formula; symmetry; system; functional; result
ordered SrHf₀.₅Zr₀.₅O₃; Amm2, no. 38; -; MACE-MPA-0 (machine-learned potential); wavenumber of the lowest-lying optical phonon at the Brillouin zone centre (negative if imaginary) 18.74 cm⁻¹
La2O2Se; P-3m1; +1% biaxial strain in the (10-10) plane, other dimensions held; PBEsol; "wavenumber of the lowest-lying optical phonon at the Brillouin zone centre (negative if imaginary) 100.8 cm⁻¹; average ε∞ 5.713; directionally averaged long-wavelength refractive index 2.390"
AlTi; P-6m2, no. 187; -; PET-OMat-S (machine-learned potential); wavenumber of the lowest-lying optical phonon at the Brillouin zone centre (negative if imaginary) 195.1 cm⁻¹
In₂NP; P3m1, no. 156; +4.5% shear deformation between [1-100] and [0001]; PET-MAD-S 1.6 (machine-learned potential); wavenumber of the lowest-lying optical phonon at the Brillouin zone centre (negative if imaginary) 68.26 cm⁻¹
InScAl2O6; P21/c; +1% biaxial strain in the (001) plane, other dimensions held; PBE; wavenumber of the lowest-lying optical phonon at the Brillouin zone centre (negative if imaginary) -55.77 cm⁻¹
ZrS₂; -; free-standing 2D crystal; PET-OMAD-S+D3(BJ) (machine-learned potential); wavenumber of the lowest-lying optical phonon at the Brillouin zone centre (negative if imaginary) 154.1 cm⁻¹
ordered Ge₁.₅Si₁.₅N₄; P-6, no. 174; -; PBEsol; "wavenumber of the lowest-lying optical phonon at the Brillouin zone centre (negative if imaginary) 135.9 cm⁻¹; average ε∞ 4.725; directionally averaged long-wavelength refractive index 2.174; refractive index difference ne − no 0.016"
TaH₂; Fm-3m, no. 225; -; CHGNet 0.3.0 (machine-learned potential); wavenumber of the lowest-lying optical phonon at the Brillouin zone centre (negative if imaginary) 943.3 cm⁻¹
SnHfF₈; P2, no. 3; -; PET-MAD-S 1.6+D3(BJ) (machine-learned potential); wavenumber of the lowest-lying optical phonon at the Brillouin zone centre (negative if imaginary) 102.0 cm⁻¹
CdHgTe2; P3m1; -1% uniaxial strain along [11-20]; r2SCAN; wavenumber of the lowest-lying optical phonon at the Brillouin zone centre (negative if imaginary) 22.01 cm⁻¹
ordered Ge₀.₅Si₀.₅O₂; Cmmm, no. 65; ε_[010] = +2%, uniaxial; PET-MAD-S 1.6 (machine-learned potential); wavenumber of the lowest-lying optical phonon at the Brillouin zone centre (negative if imaginary) 198.1 cm⁻¹
SnTaTe₄; -; free-standing 2D crystal; r2SCAN; wavenumber of the lowest-lying optical phonon at the Brillouin zone centre (negative if imaginary) -32.24 cm⁻¹
α-Ti; P6₃/mmc, no. 194; -; PBEsol; wavenumber of the lowest-lying optical phonon at the Brillouin zone centre (negative if imaginary) 126.9 cm⁻¹
fluorite-type Sn₂Pt; -; with the lattice vectors of PtIn₂; r2SCAN; wavenumber of the lowest-lying optical phonon at the Brillouin zone centre (negative if imaginary) 140.5 cm⁻¹
SnCs₄S₄; P-43m, no. 215; -; PET-OMat-S (machine-learned potential); wavenumber of the lowest-lying optical phonon at the Brillouin zone centre (negative if imaginary) 23.92 cm⁻¹
ordered Ga₀.₅Al₀.₅P; P-4m2, no. 115; +1% (001) biaxial strain; MACE-MPA-0 (machine-learned potential); wavenumber of the lowest-lying optical phonon at the Brillouin zone centre (negative if imaginary) 88.04 cm⁻¹